Simulation summary

| Crystal | Space group | Case | Theory | Remark | Energy of formation [eV/atom] | experimental value |
|---|---|---|---|---|---|---|
| InGa5As3P3 | P3m1 | - | WC | - | -0.29 | - |
| ordered Ir₂Si₀.₅Ge₀.₅ | P6̄m2 | - | DFT-PBE | doubtful: it includes the strain energy of another functional's geometry | -0.13 | - |
| HfTiSi2O8 | Immm | - | RPBE | - | -2.71 | - |
| CoGa | R3̄m | - | PET-OMat-S (machine-learned potential) | - | -0.09 | CoGa (B2, Pm-3m): formation enthalpy -71 kJ/mol |
| β-Ge3N4 | P63/m | started as P63/m | DFT-PBE | doubtful | -0.04 | Ge3N4 (phase not stated): formation enthalpy -61.9 kJ/mol (298 K) |
| AuPAsCl | R3m | - | DFT-PBEsol | - | 0.15 | - |
| GdYO₃ | P3m1 | - | MACE-MPA-0 (machine-learned potential) | - | -3.62 | - |
| ordered AgCl₀.₆Br₀.₄ | Immm | - | PET-OMat-S (machine-learned potential) | - | -0.51 | - |
| RuWCN | Pmm2 | - | DFT-PBE | - | 0.27 | - |
| NbSiC₂ | P4̄m2 | - | SevenNet-l3i5 (machine-learned potential) | - | 0.04 | - |
| ordered SnS₁.₇₅Se₀.₂₅ | R3m | - | DFT (LDA) | doubtful: it includes the strain energy of another functional's geometry | -0.45 | - |
| PtAuSi₂ | P2₁/m | - | SevenNet-l3i5 (machine-learned potential) | - | -0.31 | - |
| ordered Sn₀.₂Ge₀.₈S₀.₂Se₀.₈ | C2/m | - | PET-OMat-S (machine-learned potential) | - | -0.24 | - |
| AuCu3Sn4 | Pmma | - | vdW-DF-cx | - | 0.01 | - |
| ordered CuIn₀.₅Al₀.₅O₂ | P3̄1m | - | revPBE+D3 | doubtful: it includes the strain energy of another functional's geometry | -1.50 | - |
| ordered Hf₀.₅Ti₀.₅N | P6̄m2 | - | WC | doubtful: it includes the strain energy of another functional's geometry | -1.77 | - |
| Ti₂WVSi₄ | Pmmm | - | DFT-PBEsol | - | -0.40 | - |
| Li2NbBiO6 | R3 | - | DFT (r2SCAN) | doubtful: it includes the strain energy of another functional's geometry | -1.96 | - |
| HfZrO4 | I-4m2 | - | DFT-PBEsol | - | -3.58 | - |
| FeMn2Ni | P4/mmm | - | DFT (r2SCAN) | - | 0.45 | - |
| Hg4CI4 | I4/mmm | - | DFT (r2SCAN) | doubtful: it includes the strain energy of another functional's geometry | 0.44 | - |
| TaPtNi2Si4 | Pm | - | DFT-PBEsol | - | -0.42 | - |
| ZnGeN2 | R3m | - | PET-OMat-S (machine-learned potential) | - | -0.07 | - |
| V₃Re₇ | P3m1 | - | MACE-MPA-0 (machine-learned potential) | - | 0.10 | - |